Simulation summary

RhSi on BP(001) / r2SCAN / interface energy E_int: 1.33 J m⁻²
Y5Si3/Si(001) contact, with segregated Sb / r2SCAN / interface energy E_int: 0.10 J m⁻²
RhPb/AlGaN2(0001) contact / r2SCAN / interface energy E_int: 1.46 J m⁻²
PdGa/H-terminated diamond(001) contact / r2SCAN / interface energy E_int: 1.28 J m⁻²
Cr3Ga/F-terminated diamond(110) contact / r2SCAN / interface energy E_int: -2.76 J m⁻²
Hf2Si/ZnO(000-1) contact / r2SCAN / interface energy E_int: -2.50 J m⁻²
Lu5Si3/Si(111) contact, with segregated F / r2SCAN / interface energy E_int: -0.87 J m⁻²
In/InAlAs2(001) contact / r2SCAN / interface energy E_int: 0.37 J m⁻²
TiGe2/InAlP2(001) contact / r2SCAN / interface energy E_int: 0.73 J m⁻²
Nb5Si3 on GaSb(001) / r2SCAN / interface energy E_int: 0.75 J m⁻²
Sn/4H-SiC(0001) contact / r2SCAN / interface energy E_int: 1.66 J m⁻²
NiSi2/Si(110) contact, with segregated Er / r2SCAN / interface energy E_int: 0.41 J m⁻²
Ta2Si/BAs(110) contact / r2SCAN / interface energy E_int: 1.65 J m⁻²
MoNi3/ZnO(000-1) contact / r2SCAN / interface energy E_int: 2.01 J m⁻²
TiS/6H-SiC(0001) contact / r2SCAN / interface energy E_int: 1.22 J m⁻²
MgB2 on InGaAs2(110) / r2SCAN / interface energy E_int: 0.95 J m⁻²
RhGe on GaP(110) / r2SCAN / interface energy E_int: 0.83 J m⁻²
TiH2/ZnO(000-1) contact / r2SCAN / interface energy E_int: -2.00 J m⁻²
Ag/Si(001) contact / r2SCAN / interface energy E_int: 0.94 J m⁻²
Cu/Ge(110) contact / r2SCAN / interface energy E_int: 0.97 J m⁻²
MgIr2 on ZnO(000-1) / r2SCAN / interface energy E_int: -0.07 J m⁻²
ScIn3 on O-terminated diamond(001) / r2SCAN / interface energy E_int: -3.62 J m⁻²
SrVO3/6H-SiC(000-1) contact / r2SCAN / interface energy E_int: -2.59 J m⁻²
VPd2/AlGaAs2(110) contact / r2SCAN / interface energy E_int: 0.46 J m⁻²